HISS gives In interstitial near the amorphous Al$_{2}$O$_{3}$/amorphous InGa$_{3}$Zn$_{2}$O$_{8}$ interface (2.8 Å into the amorphous InGa3Zn2O8 from interface 1, bonded to 6 O at charge +3, bonded to 1 Ga + 3 O at charge +1) (remark: one site in one model; a metastable level in HSE06; the glass itself may hold the carrier; includes a wider rearrangement of the stack; not converged with the cell's size; the same calculation in HSE06 missed its lab check) a transition level above valence band of amorphous InGa3Zn2O8 (+3/+2) of 3.72 eV.
transition-state theory on r2SCAN+rVV10 predicts that the reaction Se-Se + H2O → Se-OH + H-Se of one molecule with one Se-Se bond in amorphous-phase As$_{2}$Se$_{3}$ (at one 2.36 Å bond picked for a low product, with the attacked Se bonded to 1 Se and 1 As, and the leaving Se to 1 Se and 1 As at an angle of 108° to the bond) (remark: not checked against measurements; a learned potential made the glass; other bonds change too; the highest of 2 saddles; a higher saddle may lie on the way; no tunnelling or back reaction) has a log10 of the prefactor in s⁻¹ (including the zero-point term, 25 °C) of 13.4, a log10 of the rate constant in s⁻¹ (once the molecule is beside the bond, 400 °C) of -5.5, a log10 of the rate per bond in s⁻¹ (in equilibrium with the gas at 1 bar, 400 °C) of -8.2, a log10 of the prefactor in s⁻¹ (including the zero-point term, 400 °C) of 12.1, a log10 of the rate constant in s⁻¹ (once the molecule is beside the bond, 900 °C) of 1.6 and a log10 of the rate per bond in s⁻¹ (in equilibrium with the gas at 1 bar, 900 °C) of -2.4.
transition-state theory on HSE06-D3(BJ)//r2SCAN+rVV10 predicts that the ligand transfer O* + CF4 → O-CF3* + F*, which hands F to a top Hf atom (originally bonded to 5 O) on adsorbate-free amorphous HfO$_{2}$ (surface area of 1.19 nm² per cell) (remark: not checked against measurements; a lower path may exist; one patch of a glass that a learned potential made) has a log10 of the rate of crossing the barrier in s⁻¹ (from the gas at 1 Torr, per free site, 150 °C) of -17.3, a log10 of the rate of crossing the barrier in s⁻¹ (from the gas at 1 Torr, per free site, 250 °C) of -13.6, a log10 of the rate of crossing the barrier in s⁻¹ (from the gas at 1 Torr, per free site, 350 °C) of -11.0, a log10 of the rate constant of crossing the barrier in s⁻¹ (from the adsorbed state, 150 °C) of -10.5, a log10 of the rate constant of crossing the barrier in s⁻¹ (from the adsorbed state, 250 °C) of -6.2 and a log10 of the rate constant of crossing the barrier in s⁻¹ (from the adsorbed state, 350 °C) of -3.2.
r²SCAN predicts that N on O's site next to Sr on Zr's site in monoclinic ZrO2 (P21/c) (charge +3, at a 3-fold site of O, C1 symmetry) has a mean distance from N to 2 O neighbours (for the defect's N) of 1.269 Å and a net spin moment of 0 μB.
optB88-vdW//rev-vdW-DF2 gives CHC(ad) → C2(ad) + H(ad) on Al/Rh-terminated RhAl(110) precovered with 15.8 × 10¹⁴ Al atoms/cm² (in-plane cell area 1.01 nm²) (remark: the same calculation in rev-vdW-DF2 missed its lab check on clean surfaces' barriers; the surface itself rearranges) a reverse activation barrier from the separately adsorbed products of 0.98 eV and an energy of the transition state less that on the clean surface, both relative to the gas of 0.46 eV.
HSE06 gives Os$_{Si}$ in β-Si$_{3}$N$_{4}$ (P6$_{3}$/m, #176) (charge +2, spin 1, about Cs symmetry, nucleus: N with 2 Si at 1.80 Å and 1 Os at 1.89 Å, 1.89 Å from the atom with the most spin) (remark: the ground state is unsure) an isotropic ¹⁴N hyperfine coupling a of 2.89 MHz, an axial ¹⁴N hyperfine coupling b (A∥ = a + 2b) of 5.96 MHz, a quadrupole coupling eQVzz/h of ¹⁴N of 1.48 MHz, a field-gradient asymmetry η of 0.37, a net spin on the atom (in its Voronoi cell) of 0.262 electrons and a net s spin on the atom (in its PAW sphere) of 0.005 electrons.
r2SCAN ΔSCF gives a Zn atom (with a share of the trapped electrons; neighbours O at 1.99, 2.15 and 2.15 Å; nearest metal Zn at 2.42 Å; 1.63 Å from the defect) at an O vacancy (charge 0; the missing O was bonded to 1 Ga and 2 Zn; nearest metals Zn at 1.6 Å, Zn at 1.6 Å, Ga at 2.4 Å, Zn at 2.7 Å and Zn at 2.8 Å) in amorphous Ga-Zn oxide (Ga:Zn = 1:5) (remark: not checked against measurements; a learned potential made the glass) a core-level Zn 2p binding-energy shift (relative to its element's mean in the defect-free film) of -0.16 eV.
RPBE//rev-vdW-DF2 predicts that the reaction Rh(Me-amd)(CO)2* → Rh(CH3NC(CH3)NCH2)(CO)2* + H* on Rh(111) precovered with 10.2 H per nm² (1.57 nm² cell, Me-amd: N,N'-dimethylacetamidinate) (remark: a ligand is bound by another atom than usual) has an activation barrier from the adsorbed reactant of 0.50 eV.
r²SCAN predicts that a regular Si-O bond near the Si$_{4}$O$_{5}$N$_{2}$/Si(001) interface (1.4 Å into the amorphous Si4O5N2 from interface 1, total charge 0, reaction: among the atoms of Si-O + H2O, a step that breaks O-H and forms Si-O and O-H) (remark: one path at one site in one model; not checked against measurements) has a reaction energy (final less initial state) of 0.91 eV.
r²SCAN gives titanium interstitial in amorphous Si$_{3}$N$_{4}$ (electron chemical potential at midgap) (remark: not checked against measurements; a learned potential made the glass; no lower charge was tried; the guest binds to a flaw of the glass in some cells) a most stable charge state of 1 e.
LAK on r2SCAN geometries gives a Zn atom (bonded to 4 O; 2.57 Å from the defect) at interstitial H (charge -1; as a hydroxyl; nearest metals Zn at 2.5 Å, Zn at 2.6 Å, In at 2.8 Å, Ga at 3.0 Å and In at 3.2 Å) in amorphous InGaZnO_x (In/Ga/Zn molar ratio 2/1/3) (remark: such values missed their lab check; a learned potential made the glass; it may ionize in a larger cell; metals trap two of the electrons, and in HSE06 such forms are almost never as stable as charge +1; includes a lasting rearrangement of the glass; the sign means little, as η is near 1) a quadrupole coupling C_Q of ⁶⁷Zn of -22.8 MHz.
r²SCAN gives Ti migration by the vacancy mechanism in NbN (P-6m2) (on Nb's site, paired with a vacancy of Nb) (remark: not checked against measurements) a solute-vacancy binding energy (positive if they attract) of 0.19 eV.